First-principles data

Calculations on the Sr_La–Y_La pair in hexagonal La2O3 (charge 0, spin 1/2, about C1 symmetry, nucleus: La with 7 O at 2.37 to 2.76 Å, 4.42 Å from the atom with the most spin) with DFT-HSE06 (remark: a lower, rearranged state exists; the isotropic part lacks core polarization) yield an isotropic part of the ¹³⁹La hyperfine tensor of 7.67 MHz and a ¹³⁹La dipolar hyperfine term A_dip (A∥ = A_iso + 2A_dip) of 6.14 MHz.

Calculations on interstitial O near the interface of SiO2 on 4H-SiC(1-100) (0.1 Å into the amorphous SiO2 from interface 2, bonded to 1 C + 2 Si at charge +2, bonded to 2 Si at charge -2) with HISS (remark: one site in one model; one charge is only metastable; its rebonding leaves an atom further out short of a bond; its depth differs with its charge; the same calculation in HSE06 missed its lab check) yield a thermodynamic charge-state transition energy (0/-1) measured from the valence band top of 4H-SiC of 3.75 eV.

Calculations on an In atom (bonded to 5 O; 2.59 Å from the defect) at interstitial H (charge -1; as a hydroxyl; nearest metals Zn at 2.3 Å, Zn at 2.3 Å, Zn at 2.5 Å, Zn at 2.5 Å and In at 2.6 Å) in non-crystalline In-Zn oxide of metal composition In:Zn = 1:5 with DFT-r2SCAN (remark: not checked against measurements; a learned potential made the glass; it may ionize in a larger cell; metals trap two of the electrons, and in HSE06 such forms are almost never as stable as charge +1; without the cell's charged background, about 0.2 eV higher per unit of positive charge; with the core hole its sign may differ) yield an In 1s binding energy shift in the initial-state approximation, relative to the In mean in the pristine film of 0.17 eV and an In 1s BE shift (initial state only, same atom, defective minus pristine) of 0.18 eV.

With PBEsol ΔSCF on r2SCAN+rVV10 geometries, we obtain for a Ru atom (in O4Ru; bonded to 4 O) of reacted RuO4 (inserted into a surface bond) on Cl-terminated Ge(100)-(2×1) (one Cl per dimer atom) (adsorption density 0.78 nm⁻²) (remark: not checked against measurements; other products may be lower; less sure, as electrons probably drifted into a level that the hole pulls down; less sure for a transition metal in a compound) a Ru 3d5/2 binding energy shift relative to Ru bonded to 4 O in gas-phase RuO4 of -7.01 eV.